At the DFT-LDA level, rhombohedral Cd$_{2}$Zn$_{2}$TeSe$_{3}$ (R3m, No. 160) shows a hole eff. mass (directional harmonic avg.) of 0.177 m_e.
According to PBE+D3(BJ), a neutral missing Pb atom in tetragonal PbF$_{4}$ (I4/mmm, No. 139) (25-atom cell) has an average outward breathing displacement of the defect's nearest neighbours of -0.428 Å and a maximum change in position of a host atom of 1.672 Å.
At the RPBE level, the (010) face of orthorhombic SnSiO$_{4}$ (Cmmm, No. 65) (13.0 Å film) shows a VBM depth below vacuum of 7.1 eV.
According to rev-vdW-DF2, a 2D form of rhombohedral B$_{2}$O$_{3}$ (R-3c, No. 167) (4 layers) has an effective mass of electrons of 0.57 m_e.
At the PET-OMat-S (machine-learned potential) level, a Sb-for-Sn substitution (site 1 of 2) in ε-AuSn$_{2}$ (1 in 16) shows a substitutional energy of 0.0 eV.
At the PBE0 level, the (110) face of cubic CsLiCrO$_{4}$ (F-43m, No. 216) (5.8 Å film) (remark: doubtful) shows a theoretical minimum direct band gap of 5.197 eV.
At the DFT-LDA level, a 2D form of monoclinic In$_{4}$Te$_{2}$SeS (Cm, No. 8) (1 layer) (remark: doubtful) shows a VBM depth below vacuum of 5.4 eV.
At the PW91 level, zinc-blende GaAs (F-43m) (remark: doubtful: the k-mesh, or the interpolation on it, may be too coarse) shows a longitudinal acoustic velocity (polycrystalline average) of 4.739 km s⁻¹, a polycrystalline shear wave velocity of 2.787 km s⁻¹ and a Debye temperature from elastic constants of 319.3 K. In experiments on it, the longitudinal speed of sound is 5.24 km/s, the transverse speed of sound is 3.35 km/s (single crystal, 300 K, piezoelectrically active shear mode) and the Debye temperature is 344 K (cubic).
According to PBE+D3(BJ), trigonal HfTiMo$_{2}$S$_{4}$Te$_{4}$ (P3m1, No. 156) (remark: doubtful: the cell and its end members may not have kept one structure) has an E$_{mix}$ (ref. TiMoS$_{2}$Te$_{2}$ and HfMoS$_{2}$Te$_{2}$, both P3m1) of 1.924 meV/atom.
At the optB88-vdW level, the (0001) face of hexagonal Nb$_{3}$Te$_{4}$ (P6$_{3}$/m, No. 176) (9.1 Å film) shows a DOS within ~0.2 eV of E$_{F}$ of 0.843 states/eV per atom.
At the r2SCAN meta-GGA level, a neutral missing Co atom (next to 9 Co and 3 Ir) in hexagonal IrCo$_{3}$ (P-6m2, No. 187) (36-atom cell) shows a DOS within ~0.4 eV of E$_{F}$ of 0.897 states/eV per atom, a spin polarization P close to the Fermi level of -42.65 %, a total spin moment m$_{s}$ of the cell of 52.17 μB and a largest on-site spin moment of 2.025 μB.
At the HSE06@PBE level, the (11-20) face of rhombohedral InAlCTe (R3m, No. 160) (7.7 Å film) shows an E$_{vac}$ − E$_{CBM}$ of 3.7 eV.